DFT results

the reaction H2O2* → OOH* + H* on Mo(110) precovered with 8.9 Cl per nm², 1.12 nm² cell
functional: RPBE//rev-vdW-DF2
remark: an adsorbed state may be short-lived; only a state on top of the layer, and a chemisorbed one may have been missed; only an estimate, as no saddle converged; a reactant or product has no intact minimum; the reactant is unbound in this method, so this means little
activation barrier from the adsorbed reactant: 1.64 eV